r2SCAN meta-GGA predicts that Nb3V2Mo [Cmmm, no. 65] has a minimum niobium–molybdenum bond distance d_min of 2.74 Å and a minimum niobium–vanadium bond distance d_min of 2.75 Å.

r2SCAN+U+rVV10 gives Rb2VI2Cl4 [I4/mmm, no. 139] a minimum vanadium–chlorine bond distance d_min of 2.30 Å, a minimum vanadium–iodine bond distance d_min of 2.75 Å and a minimum rubidium–chlorine bond distance d_min of 3.67 Å.

r2SCAN+rVV10 predicts that C17H14NOP [P-1, no. 2] has a minimum hydrogen–nitrogen bond distance d_min of 1.04 Å, a minimum carbon–hydrogen bond distance d_min of 1.08 Å, a minimum carbon–oxygen bond distance d_min of 1.25 Å, a minimum carbon–nitrogen bond distance d_min of 1.36 Å, a shortest C–C distance of 1.37 Å and a minimum carbon–phosphorus bond distance d_min of 1.82 Å.

r2SCAN meta-GGA gives Yb2PdGe6 [Cmce, no. 64] a shortest Ge–Ge distance of 2.45 Å, a minimum palladium–germanium bond distance d_min of 2.46 Å and a minimum ytterbium–germanium bond distance d_min of 3.00 Å.

r2SCAN meta-GGA gives Cd2UTcO8 [Cmmm, no. 65] a minimum technetium–oxygen bond distance d_min of 1.80 Å, a minimum uranium–oxygen bond distance d_min of 1.95 Å and a minimum cadmium–oxygen bond distance d_min of 2.27 Å.

r2SCAN+rVV10 gives Pb2RuO5 [I4mm, no. 107] a minimum ruthenium–oxygen bond distance d_min of 1.69 Å and a minimum lead–oxygen bond distance d_min of 2.37 Å.

r2SCAN+U+rVV10 predicts that Cu(NO3)2·6H2O [P-1] has a minimum hydrogen–oxygen bond distance d_min of 0.97 Å, a minimum nitrogen–oxygen bond distance d_min of 1.24 Å and a minimum copper–oxygen bond distance d_min of 1.96 Å.

r2SCAN meta-GGA predicts that RbScTi2O6 [C2/c, no. 15] has a minimum titanium–oxygen bond distance d_min of 1.79 Å, a minimum scandium–oxygen bond distance d_min of 1.97 Å and a minimum rubidium–oxygen bond distance d_min of 2.85 Å.